DFT results

ZrVMo2 (P2/m, No. 10) was studied in GGA-PBEsol, where its average distance from the Zr site to its 14 nearest neighbors equals 2.948 Å.
ZrMo2Cr (P2/m, No. 10) was studied in GGA-PBEsol, where its average distance from the Zr site to its 14 nearest neighbors equals 2.919 Å.